DFT results

1. hydroxylated (101) face of α-cristobalite SiO2 with 4.9 OH nm⁻² present as single silanols, band of the O-H stretch of OH bonded to Si (one mode per cell) at the reacting site after the step Zr-O-H* + HfCl4 → Zr-O-HfCl3* + HCl (earlier: ZrCl4 binds at O-H and loses Cl as HCl, then H2O replaces the grafted group's Cl with OH, releasing HCl (three times)), supercell cross-section 1.6 nm²: rev-vdW-DF2 (remark: the product may have lower forms) mean bond length ⟨r⟩ of the stretching bonds 0.974 angstrom